{"compound": "Cu2CdGeSe3S", "space_group": "Cm", "system": "(001) surface, ending in half a plane of Cu over SeS, from the bulk band edges", "method": "DFT (r2SCAN)", "ionization energy [eV]": 4.96}
{"compound": "InNbO₄(010) surface", "space_group": "C2/m", "system": "top layer InNbO₄, then InNbO₄, from the bulk band edges", "method": "DFT (r2SCAN)", "ionization energy [eV]": 7.04}